Simulation summary

RPBE predicts that O at the bcc Mo Σ13 (510)[001] symmetric tilt boundary (1 solute atom per 0.76 nm²) (remark: only its sign in r2SCAN was checked against measurements) has a Rice-Wang change in the work of separation per solute atom (negative if embrittling) (solute at its most stable site on either fracture surface) of -1.75 eV.

PBEsol on rescaled r2SCAN geometries gives an unsupported (100) film with a thickness of 1.16 nm, made of Ir [Fm-3m] (slab of 6 atomic layers, ordered H adlayer (6.7 atoms/nm²) on the top surface, 300 K, transport along [001]) (remark: not checked against measurements) a ballistic conductance per width of 21.7 G₀/nm, a ballistic conductance per cross-sectional area of 1.46 ×10¹⁵ S/m², a ratio to the bulk's ballistic conductance per area of 0.709, a ratio to the bulk's conductivity (at the same constant relaxation time) of 0.494 and a ratio to the clean film's ballistic conductance (along the same crystal direction) of 0.827.

rev-vdW-DF2 gives the reaction Ru(cymene)(chd)* + O* → Ru(cyclo[CH2CHCHCHCHCH])(cymene)* + OH* on Ru(0001) (chd: 1,3-cyclohexadiene, cymene: p-cymene) (remark: this method puts whole depositions too far uphill) a reaction energy (each species adsorbed separately) of -1.82 eV.

PBEsol on HSE06 geometries gives a vacancy of In next to interstitial H in bixbyite In2O3 [Ia-3] (charge -1, spin 1/2, on the In site with 6 O at a mean 2.19 Å, about C1 symmetry, nucleus: In with 6 O at 2.09 to 2.21 Å, 2.18 Å from the atom with the most spin) (remark: this charge is never the stable one) a quadrupole coupling eQVzz/h of ¹¹⁵In of -145 MHz and a net spin on the atom (in its Voronoi cell) of -0.007 electrons.

HSE06 hybrid DFT gives a Si atom (bonded to 4 C at 1.83 to 1.90 Å; 1.8 Å from the defect's centre; 1.4 Å into the 4H-SiC from the interface at the C face (000-1) of 4H-SiC) at a C dangling bond (backed by three Si) (charge 0; spin moment 1 μB; 1.0 Å into the 4H-SiC from the interface at the C face (000-1) of 4H-SiC) in a stack of SiO2 on the polar faces of 4H-SiC (model 4) (remark: one small model of the interface) an intrinsic-atomic-orbital (IAO) charge of Si (ground state) of 1.06 e.

HSE06 hybrid DFT gives N on O's site in amorphous In-Ga-Zn oxide (In:Ga:Zn = 2:1:1) (at an O site originally bonded to Ga at 1.86 Å, Ga at 1.88 Å, Zn at 2.10 Å, In at 2.14 Å) (remark: a learned potential made the glass; not checked against measurements, and a related check on crystals missed; a single hole may be bound too weakly; one site in one model) a transition level below conduction band (+1/0) of 0.42 eV, a transition level below conduction band (0/-1) of 1.48 eV, a transition level above valence band (+1/0) of 1.83 eV and a transition level above valence band (0/-1) of 0.76 eV.

PBE0-D3(BJ)//ωB97X-D3(BJ) predicts that the gas-phase ion-pair formation e⁻ + MnBr2 → MnBr⁺ + Br⁻ + e⁻ (remark: not checked against measurements) has a thermochemical threshold energy at 0 K of 8.39 eV.

r2SCAN+rVV10 gives the reaction Al(hfac)* + Hhfac(g) → Al(hfac)2* + H* (on O) at a top Al atom (originally bonded to 3 O) on bare alpha-Al2O3(0001) (1.37 nm² surface cell) (remark: not checked against measurements; crowded by its periodic images) a reaction energy of the ligand's uptake of -2.76 eV.

r2SCAN meta-GGA predicts that the tetragonal polymorph of HfO2 (P42/nmc) with 25% of its cations replaced by Zr so that one cation plane normal to the polar phase's a axis is filled before the adjacent one is started (Hf24Zr8O64 cell at its equilibrium lattice parameters) (remark: the same calculation in r2SCAN+rVV10 missed its lab check; functionals disagree widely) has a mean static permittivity (at fixed strain) of 111.3, a lowest principal static permittivity (at fixed strain) of 17.0, a middle principal static permittivity (at fixed strain) of 153.6 and a highest principal static permittivity (at fixed strain) of 163.3.

a collision-limit estimate on ωB97M(2)//PBE0-D3(BJ) gives the gas-phase reaction B(SiH3)Cl2 → BCl2 + SiH3 (remark: not checked against measurements) a log10 of an upper bound on the high-pressure rate constant in s⁻¹ (200 °C) of -22.3, a log10 of an upper bound on the high-pressure rate constant in s⁻¹ (300 °C) of -15.4 and a log10 of an upper bound on the high-pressure rate constant in s⁻¹ (400 °C) of -10.5.

HSE06 on r2SCAN geometries gives an O atom (bonded to 2 In and 1 Ga; 2.73 Å from the defect) at an O vacancy (charge 0; the missing O was bonded to 3 In and 1 Ga; nearest metals In at 2.1 Å, In at 2.1 Å, Ga at 2.2 Å, In at 2.4 Å and In at 2.6 Å) in amorphous In-Ga-Zn-O (In:Ga:Zn = 3:1:1) (remark: such values missed their lab check; a learned potential made the glass; it may ionize in a larger cell; the sign means little, as η is near 1) a quadrupole coupling C_Q of ¹⁷O of 4.20 MHz.

r2SCAN+rVV10 gives the etch step (*Si)SiH(OH)2 + HF(g) + H2O(g) → *SiH + H2O(g) + SiHF(OH)2(g) (HF breaking the last Si-Si back bond, with H2O as the proton's relay) on Si(111), with one H on each top Si atom (1.15 nm² cell) a length of the new Si-H bond in the product of 1.50 Å.

transition-state theory on r2SCAN-D4//PBE0-D3(BJ) predicts that the gas-phase reaction TeH(NEtMe) → Te + HNEtMe (remark: not checked against measurements; the products need a change of spin) has a log10 of the high-pressure rate constant in s⁻¹ (200 °C) of -0.6, a log10 of the high-pressure rate constant in s⁻¹ (300 °C) of 1.7 and a log10 of the high-pressure rate constant in s⁻¹ (400 °C) of 3.4.

HSE06 on r2SCAN+rVV10 geometries gives an unsupported (001) nanosheet comprising 6 cationic layers of orthorhombic Pca21-HfO2 (polar axis ∥ c, biaxial strain ε = +3%, 1 × (OH⁻ on the +P face, H⁺ on the −P face) added per 28 Å² surface cell) (remark: not checked against measurements; sensitive to the arrangement of H; the k-mesh can miss a band edge) an ionisation energy (polarization's positive face) of 7.59 eV, an ionisation energy (polarization's negative face) of 6.99 eV, an electron affinity (polarization's positive face) of 2.61 eV, an electron affinity (polarization's negative face) of 2.01 eV and a calculated band gap (counting any surface states) of 4.98 eV.

transition-state theory on r2SCAN+rVV10 (no better than guessing on published processes) predicts that the initial uptake of tricarbonyl(2,3-dimethylbutadiene)ruthenium after the inhibitor trimethoxy(propyl)silane (100 Pa; a full layer wherever it stays) on bare Ru(0001) versus methylated amorphous SiO2 (a model of SiOCH), with 2.8 Si-CH3 and 1.4 OH per nm² (partial pressure of the precursor: 10 Pa) (remark: this method missed its lab check on sticking probabilities; first steps on ideal surfaces, not a film's selectivity; one patch of a glass that a learned potential made; the limits are for a further step that takes 1 s or no time; the slab may have a lower form; this approach missed its lab check on selectivity; uptake on Ru(0001) may be too high; uptake on SiOCH may be too low) has a lower limit of log10 of the uptake rate on Ru(0001) over that on SiOCH (250 °C) of -3.9, a lower limit of log10 of the uptake rate on Ru(0001) over that on SiOCH (350 °C) of -3.3, a upper limit of log10 of the uptake rate on Ru(0001) over that on SiOCH (250 °C) of -2.2 and a upper limit of log10 of the uptake rate on Ru(0001) over that on SiOCH (350 °C) of -0.6.

ωB97X-D3(BJ) predicts that gaseous Al(CH3)F2 has a dipole moment of 2.30 D.

ωB97M-V//r2SCAN+rVV10 gives the ligand transfer F* + HCl → Cl* + HF, which hands Cl to a top Al atom (originally bonded to 5 F) on glassy AlF3 (1.39 nm² surface cell) (remark: r2SCAN+rVV10 missed its lab check on barriers; a higher saddle may lie on the way; one site of one small amorphous model; the barrier may be largely the molecule's release from another site) an activation barrier (from the adsorbed state) of 1.03 eV, a transition-state energy (relative to the separated reactants) of 0.27 eV, a reverse barrier (from the adsorbed products) of 0.16 eV and an overall barrier (largest rise from any state to a later one, desorption included) of 1.06 eV.

scalar-relativistic CCSD(T) predicts that the Cl + Cs system (two neutral atoms in free space) (lowest electronic state found, relative to the separated-atom limit) (remark: not checked against measurements) has an interaction energy (0.9 Å apart) of 260.3 eV, an interaction energy (1 Å apart) of 180.2 eV, an interaction energy (1.1 Å apart) of 125.6 eV, an interaction energy (1.2 Å apart) of 86.91 eV, an interaction energy (1.3 Å apart) of 59.27 eV and an interaction energy (1.4 Å apart) of 40.42 eV.

ωB97X-D3(BJ) gives a gas-phase intermediate on the protolysis route from MoO2I2 + N2H4 to MoO2(NH2NH)I + HI (singlet, of the bonds that change in the reaction only the original H-N and the new Mo-N are present) a Mo-I distance (bond that the reaction breaks) of 4.31 Å, a Mo-I Mayer bond order (bond that the reaction breaks) of 0.04, a H-N distance (bond that the reaction breaks) of 1.07 Å, a H-N Mayer bond order (bond that the reaction breaks) of 0.77, a Mo-N distance (bond that the reaction forms) of 2.11 Å and a Mo-N Mayer bond order (bond that the reaction forms) of 1.11.

r2SCAN + Boltzmann transport with electron-phonon scattering gives Au2La [P6/mmm] (remark: this method missed its lab check on Hall coefficients for a constant mean free path; the lattice has imaginary phonons at 295 K in one or more functionals; the phonons aren't converged) an ordinary weak-field Hall coefficient at 295 K (negative if electron-like) (field along a) of 0.163 ×10⁻¹⁰ m³/C, an ordinary weak-field Hall coefficient at 295 K (negative if electron-like) (field along c) of 0.479 ×10⁻¹⁰ m³/C, an ordinary weak-field Hall coefficient at 295 K (negative if electron-like) (averaged over directions) of 0.269 ×10⁻¹⁰ m³/C and a phonon-limited Hall mobility at 295 K (from the means over directions) of 0.83 cm²/(V s).

r2SCAN ΔSCF on HSE06 geometries predicts that an O atom (bonded to 2 Al at 1.79 to 1.92 Å and 1 Zr at 2.22 Å; 1.0 Å into the amorphous Al2O3 from the interface) in a stack of orthorhombic Hf0.5Zr0.5O2(100) on amorphous Al2O3 (remark: atoms' shifts narrowly missed their lab check; one small model of the interface; the alloy is an ordered stand-in; includes this model's interface dipole) has a core-level O 1s binding-energy shift (relative to the mean line inside the orthorhombic Hf0.5Zr0.5O2) of 0.11 eV.

r2SCAN+rVV10 gives an isolated F adatom on Ti(0001) (remark: this method missed its lab check on barriers) a hopping diffusion barrier in the easiest direction of 0.449 eV.

DFT (PBEsol) predicts that wurtzite Al0.67Sc0.33N doped with 8.33% Ga on the cation sites ((0001) film, +2% epitaxial strain, one Al28Sc16Ga4N48 SQS supercell) (remark: not checked against measurements) has a lattice constant a of 3.337 Å and a lattice constant c of 4.853 Å.

ωB97M-V without VV10//ωB97X-D3(BJ) gives gaseous TaCl2Br3 (name: tribromodichlorotantalum) a dipole moment of 0.18 D.